| Formula | Theory | Re-F distance to the leaving ligand in the reactant [Å] | Total Wiberg-Mayer bond order to the leaving ligand | Relaxed force constant of the bond that breaks [N/m] | Bader charge on the leaving ligand in the reactant [e] | Electronic dissociation energy to unrelaxed fragments [kJ/mol] |
|---|---|---|---|---|---|---|
| gas-phase reaction ReF5 → ReF4 + F | PBE0-D3(BJ) | 1.892 | 0.67 | 445 | -0.63 | 542 |